Calculated properties

At the r²SCAN+rVV10 level, IrTlTeCl2 [Pnma] shows a volume of 25.1 A^3/atom.
At the r²SCAN+U level, ZrUSr2O6 [P21/c] (remark: the magnetic order is undecided) shows a max. atomic moment of 1.66 μB, a magnetization of 0.00 T and an E(lowest non-FM order) − E(FM) of 0.0 meV per magnetic atom.
At the HSE06 hybrid DFT level, cupric oxide [P42/mmc] shows a calculated minimum direct energy gap of 3.09 eV.
According to HSE06 under pressure (with r²SCAN+rVV10's cells and pressures), NaK5O2Br2 [Amm2] has a derivative of the HSE06 energy gap with respect to ln V of -2.12 eV and a dE_g/d ln V of the lowest direct gap (HSE06) of -2.12 eV.